formula & space group & functional & result \\
\hline
MgCd2ZnS4 & Pm & PBEsol & minimum optical phonon frequency ω$_{min}$ at the Γ point (imaginary modes negative) 41.92 1/cm; average high-frequency dielectric constant 5.567; isotropically averaged refractive index n(λ → ∞) 2.360 \\
NdIrGe$_{3}$ & I4mm & PET-OMat-S (machine-learned potential) & minimum optical phonon frequency ω$_{min}$ at the Γ point (imaginary modes negative) 74.92 1/cm \\